Calculations on a (0001)-oriented surface of Ta5Ga3 (P6_3/mcm) with r2SCAN meta-GGA yield a workfunction of 3.8 eV.
With B3LYP-D3(BJ) energies with OrbMol vibrations in transition-state theory and a hole-coating simulation, we obtain for (dimethylamino)silane at 100 °C a log₁₀ of the coated fraction of the slower-reacting surface of -8.58.
Calculations on Li2Ce4N4Se3 (R-3m) with r²SCAN+rVV10 yield a mass per unit volume of 6.14 g/cc, a signed distance to the hull of all other phases (positive above) of 13 meV per atom and an atomization energy per atom of 5.49 eV atom⁻¹.
With r2SCAN meta-GGA, we obtain for InSnF3 (P-3) an average electron effective mass of 1.00 mₑ.